DFT results

compound & symmetry & case & theory & result \\
\hline
cubic caesium heptafluoroxenate & P2$_1$3 & - & DFT-r2SCAN & max. polar LO freq. 568 1/cm \\
cubic Ir$_2$MgTi & Fm$\bar{3}$m & temperature: 300 K & DFT-r2SCAN & median free path of the heat carriers 140 nm; median speed of heat-carrying phonons 2.7 km/s; median lifetime of heat-carrying phonons 54 ps \\
Al2TiO5 & Cmc21 & electrons & HSE06 + SOC & highest power factor normalised by the relaxation time at 300 K 18 ×10¹⁰ W/(m K² s); highest power factor normalised by the relaxation time at 600 K 30 ×10¹⁰ W/(m K² s); highest power factor normalised by the relaxation time at 900 K 34 ×10¹⁰ W/(m K² s) \\
cubic Hf$_6$N$_8$Sc & Fm$\bar{3}$m & - & DFT-r2SCAN & avg. on-site spring constant k of Sc 313 N/m; avg. on-site spring constant k of Hf 258 N/m; avg. on-site spring constant k of N 215 N/m \\